Computed values

optB88-vdW//rev-vdW-DF2 gives atomic Pt adsorbed on Pt(111) (remark: the same calculation in rev-vdW-DF2 missed its lab check) a ΔE_f (reference: Pt(s)) of 1.11 eV. r2SCAN gives Zn on Si's site next to a vacancy of Si in diamond cubic Si in Fd-3m (charge 0) (remark: such values missed their lab check; one k-point can split like atoms by about 0.3 eV; the frozen core may make Si's shifts 10 to 20% too large) an initial-state contribution to the Si 2p XPS binding-energy shift from the pristine crystal, averaged over 6 atoms 2.8 Å from the defect centre of 0.17 eV, an initial-state contribution to the Si 2p XPS binding-energy shift from the pristine crystal, averaged over 5 atoms 4.0 Å from the defect centre of -0.10 eV and an initial-state contribution to the Si 2p XPS binding-energy shift from the pristine crystal, averaged over 6 atoms 4.7 Å from the defect centre of 0.04 eV. r2SCAN+rVV10 predicts that a free-standing (100) film of 6 cation layers cut from monoclinic (P21/c) HfO2 (at -3% biaxial strain, bare) (remark: this method missed its lab check) has a cation interlayer relaxation Δd_1,2 vs. bulk (counted from the surface inward, top and bottom averaged) of -1.6 %, a cation interlayer relaxation Δd_2,3 vs. bulk (counted from the surface inward, top and bottom averaged) of 0.3 % and a cation interlayer relaxation Δd_3,4 vs. bulk (counted from the surface inward, top and bottom averaged) of -0.2 %. PBEsol + a Boltzmann-Landauer line model gives a polycrystalline θ-CuAl2 interconnect line with a 2 nm nonconducting liner (trench twice as deep as wide, 295 K, diffuse (p = 0) walls, grain length equal to conductor width) (remark: not checked against measurements; some of the line model's inputs missed their lab checks; the grain boundaries' resistance may not be converged) a resistance per length, 10 nm wide trench of 2510 Ω/μm, a resistance per length, 15 nm wide trench of 562 Ω/μm, a resistance per length, 20 nm wide trench of 222 Ω/μm and a resistance per length, 50 nm wide trench of 17.6 Ω/μm.